According to r2SCAN + transition-state theory with a kT/h prefactor, an Ga3≡N• dangling bond near the Si3N4/polar Al0.25Ga0.75N interfaces (0.9 Å into the Al0.25Ga0.75N from interface 2, the N face, (000-1), of Al0.25Ga0.75N against Si3N4, total charge 0, reaction: N-H → bare N + H on a nearby anion) (remark: one path at one site in one model; not checked against measurements) has a log10 of the zero-point-corrected forward rate per second (at 125 °C) of 9.5, a log10 of the zero-point-corrected forward rate per second (at 400 °C) of 11.1, a log10 of the zero-point-corrected reverse rate per second (at 125 °C) of 10.7 and a log10 of the zero-point-corrected reverse rate per second (at 400 °C) of 11.8.
At the DD-PBE0 on HSE06 geometries level, germanium replacing aluminum paired with sulfur replacing nitrogen in 2H-aluminium nitride (charge -1, spin 1/2, about Cs symmetry, nucleus: Al with 4 N at 1.86 to 1.91 Å, 4.79 Å from the atom with the most spin, mean of 3 alike) (remark: the sign means little, as η is near 1) shows a quadrupole coupling eQVzz/h of ²⁷Al of -2.43 MHz.
At the r2SCAN ΔSCF on r2SCAN+rVV10 geometries level, a Cl atom (bonded to Mo, and to Si of the surface; one of 4 alike) of intact adsorbed MoCl5 on bare Si(100) in the p(2×2) buckled-dimer reconstruction (surface concentration Γ = 0.85 nm⁻²) (remark: its lab check passed, but had no case like this; may be in another magnetic state; at best metastable, as a reacted form is lower; less sure, as electrons probably drifted into a level that the hole pulls down) shows a core-level Cl 2p3/2 binding energy (from the vacuum level of the adsorbate-free surface, calibrated to one measured line) of 205.07 eV.
According to r2SCAN, hafnium diffusion via vacancies in ruthenium monoaluminide in No. 221 (substitutional on the Al site, paired with V_Al) (remark: this method missed its lab check; a structure wasn't relaxed in its final electronic state; the vacancy wasn't relaxed in its final electronic state) has an activation energy of diffusion at a fixed vacancy concentration of 3.55 eV.